rev-vdW-DF2 run on Ag3In3AuSb [#25] finished: density of states within about 0.2 eV of the Fermi energy = 0.354 states/eV per atom
r2SCAN run on Ti2ZrMoSi4 [Pmm2] finished: density of states within about 0.2 eV of the Fermi energy = 0.577 states/eV per atom
PBE run on Mg2TiB6 [C2/m], on the lattice of Mg2MnB6 finished: density of states within about 0.2 eV of the Fermi energy = 0.230 states/eV per atom
PBE run on face-centered cubic Ta finished: density of states within about 0.2 eV of the Fermi energy = 1.196 states/eV per atom, Fermi velocity averaged over the Fermi surface = 5.633 10⁵ m/s
PBEsol run on MnCoPtPd [Pmmm] (remark: doubtful) finished: density of states within about 0.2 eV of the Fermi energy = 1.182 states/eV per atom
PBE run on AgAu2 [Immm], -4.5% biaxial strain in the (001) plane, other dimensions held finished: density of states within about 0.2 eV of the Fermi energy = 0.259 states/eV per atom, Fermi velocity averaged over the Fermi surface = 12.26 10⁵ m/s
LDA run on TaNb3N4 [Pm], -1% uniaxial strain along [010] finished: density of states within about 0.2 eV of the Fermi energy = 0.296 states/eV per atom
r2SCAN run on W3Mo2 [C2/m], +0.8% biaxial strain in the (001) plane finished: density of states within about 0.2 eV of the Fermi energy = 0.469 states/eV per atom, strain energy E_s = 3.251 meV atom⁻¹, average in-plane stress (σ_xx + σ_yy)/2 (tensile > 0) = 4.245 GPa
r2SCAN run on sudburyite (PdSb) [P63/mmc] finished: density of states within about 0.2 eV of the Fermi energy = 0.437 states/eV per atom, Fermi velocity averaged over the Fermi surface = 8.010 10⁵ m/s
PBEsol run on B2 NiAl [#221] finished: density of states within about 0.2 eV of the Fermi energy = 0.411 states/eV per atom, Fermi velocity averaged over the Fermi surface = 7.209 10⁵ m/s, unscreened plasma energy averaged over polarisation directions = 7.247 eV, orientation-averaged ρλ product = 7.215 10⁻¹⁶ Ω m², ab-plane unscreened plasma frequency = 7.241 eV, c-axis Drude plasma frequency = 7.218 eV
LDA run on Ru2NiCu [#8] finished: density of states within about 0.2 eV of the Fermi energy = 1.072 states/eV per atom, Fermi velocity averaged over the Fermi surface = 2.558 10⁵ m/s
PBE run on CuPt-ordered In2SbAs (remark: doubtful) finished: density of states within about 0.2 eV of the Fermi energy = 0.030 states/eV per atom
PBEsol run on PdAu7 [Cmmm], -3% uniaxial strain along [100] finished: density of states within about 0.2 eV of the Fermi energy = 0.326 states/eV per atom, σ (uniaxial, tension positive) = -3.574 GPa
r2SCAN run on Hg2PbSnS4 [#65] finished: density of states within about 0.2 eV of the Fermi energy = 0.230 states/eV per atom
LDA run on NiCu2Zn [#123] finished: density of states within about 0.2 eV of the Fermi energy = 0.261 states/eV per atom, Fermi velocity averaged over the Fermi surface = 6.586 10⁵ m/s
optB86b-vdW run on PtNiSi2 [#26], at 5 GPa finished: density of states within about 0.2 eV of the Fermi energy = 0.231 states/eV per atom
PBE run on Fe3NiB4 [#6], +1.6% biaxial strain in the (010) plane finished: density of states within about 0.2 eV of the Fermi energy = 0.578 states/eV per atom, spin polarization P close to the Fermi level = -52.75 %, largest on-site spin moment = 1.121 μB, strain energy E_s = 4.995 meV atom⁻¹, average in-plane stress (σ_xx + σ_yy)/2 (tensile > 0) = 6.561 GPa
PBEsol run on Pd2MnNiO4 [#10] finished: density of states within about 0.2 eV of the Fermi energy = 0.454 states/eV per atom, spin polarization P close to the Fermi level = -17.23 %, largest on-site spin moment = 2.694 μB
PBE+U run on La2CrVO6 [#123] finished: density of states within about 0.2 eV of the Fermi energy = 0.040 states/eV per atom, spin polarization P close to the Fermi level = 100 %, largest on-site spin moment = 2.784 μB
PBEsol run on CoNiGe2 [Pmc21] finished: density of states within about 0.2 eV of the Fermi energy = 0.397 states/eV per atom
PBEsol run on WMo3 [#10], -1.5% biaxial strain in the (001) plane finished: density of states within about 0.2 eV of the Fermi energy = 0.584 states/eV per atom, strain energy E_s = 10.79 meV atom⁻¹, average in-plane stress (σ_xx + σ_yy)/2 (tensile > 0) = -7.432 GPa
PBE run on SnSi2CGe2 [#44], -1.2% biaxial strain in the (010) plane finished: density of states within about 0.2 eV of the Fermi energy = 0.018 states/eV per atom, strain energy E_s = 3.452 meV atom⁻¹, average in-plane stress (σ_xx + σ_yy)/2 (tensile > 0) = -2.328 GPa
WC run on WC-type MoP, -3% biaxial strain in the (0001) plane, other dimensions held finished: density of states within about 0.2 eV of the Fermi energy = 0.336 states/eV per atom, Fermi velocity averaged over the Fermi surface = 6.996 10⁵ m/s, strain energy E_s = 43.18 meV atom⁻¹, average in-plane stress (σ_xx + σ_yy)/2 (tensile > 0) = -17.07 GPa
r2SCAN run on NiTi2 [#225] finished: density of states within about 0.2 eV of the Fermi energy = 1.550 states/eV per atom
r2SCAN run on TiW3 [#12], -1% uniaxial strain along [010] finished: density of states within about 0.2 eV of the Fermi energy = 0.678 states/eV per atom, strain energy E_s = 1.247 meV atom⁻¹, σ (uniaxial, tension positive) = -2.613 GPa
LDA run on Ir5PdGe2Si [Amm2], at 3 GPa finished: density of states within about 0.2 eV of the Fermi energy = 0.944 states/eV per atom
PBEsol run on RuRhCo2 [#156] finished: density of states within about 0.2 eV of the Fermi energy = 1.060 states/eV per atom, Fermi velocity averaged over the Fermi surface = 3.628 10⁵ m/s, spin polarization P close to the Fermi level = -7.16 %, largest on-site spin moment = 1.639 μB, unscreened plasma energy averaged over polarisation directions = 6.254 eV, ab-plane unscreened plasma frequency = 6.521 eV
SCAN run on Hf3CN2 [#71] finished: density of states within about 0.2 eV of the Fermi energy = 0.242 states/eV per atom
r2SCAN run on VNbN2 [P63/mmc] finished: density of states within about 0.2 eV of the Fermi energy = 0.289 states/eV per atom
r2SCAN run on TiNbO4 [I-4m2] finished: density of states within about 0.2 eV of the Fermi energy = 0.435 states/eV per atom, spin polarization P close to the Fermi level = 77.92 %, largest on-site spin moment = 0.450 μB
PBE run on MnP-type VAs finished: density of states within about 0.2 eV of the Fermi energy = 0.606 states/eV per atom
PBE run on LiHg3O2 [#166] finished: density of states within about 0.2 eV of the Fermi energy = 0.239 states/eV per atom